First-principles data

| crystal | symmetry | method | remark | mixing energy relative to Li7Ag2N3 and Li7Au2N3 in the R-3m structure [meV per atom] |
|---|---|---|---|---|
| Li7AgAuN3 | #160 | DFT (PBEsol) | doubtful: it includes the strain energy of another functional's geometry | -1.971 |